First-principles data

NdO2 (C2/m); HISS; computed band-gap energy: 5.91 eV
Cs4MgAsP (R3m); r2SCANh; computed band-gap energy: 1.18 eV